Calculated properties

hexagonal TiIn$_{3}$C$_{3}$ in No. 194
functional: PET-OMat-S (machine-learned potential)
elastic stiffness coefficient c$_{44}$: 21.36 GPa
ν (Hill average): 0.361
longitudinal sound velocity v$_{l}$ (polycrystalline): 4.550 km/s
polycrystalline transverse sound velocity: 2.120 km/s
θ$_{D}$ from the mean sound velocity: 284.8 K